Within rev-vdW-DF2, a bilayer of α-In2Se3-type Al2Se3 (fourfold side up) on α-In2Se3-type Al2Se3 (fourfold side down) sliding from AbBcA BcAaB to AbBcA CaBbC stacking (sites lettered from the bottom, anions in capitals) (remark: not checked against measurements; sensitive to the choice of valence shells; a change to the β form may be easier than sliding) is found to have a sliding barrier (out of AbBcA BcAaB stacking) of 21.17 meV per unit cell, a sliding barrier per area (out of AbBcA BcAaB stacking) of 1.724 meV/Å² and a sliding barrier (out of AbBcA CaBbC stacking) of 10.59 meV per unit cell. a parallel bilayer of MoSi2N4 sliding from AbBcBbA BcCaCcB to AbBcBbA CaAbAaC stacking (under a vertical pressure of 1 GPa, sites lettered from the bottom, anions in capitals) was studied in rev-vdW-DF2 (remark: not checked against measurements; this method probably binds layers somewhat too strongly), where its sliding energy barrier equals 14.98 meV per unit cell and its E_barrier/A for interlayer sliding equals 2.051 meV/Å^2.